{"compound": "CsHfF5", "space_group": "Cm", "method": "r2SCAN", "magnetization M [μB/atom]": 0.0}